We ran r²SCAN+rVV10 on KRh3Te3 (P31m) and found that its density is 6.74 g/cm³, its cohesive energy is 4.05 eV/atom and its states at Fermi level is 0.444 per eV per atom.
When uranium monosilicide (USi) (Cmcm) (without spin polarization) is calculated with r2SCAN meta-GGA, the density is 11.91 g/cm³, the cohesive energy is 5.14 eV/atom and the states at Fermi level is 2.014 per eV per atom. In the lab, USi (phase not stated) shows a density of 10.4 g/cm³ (theoretical density).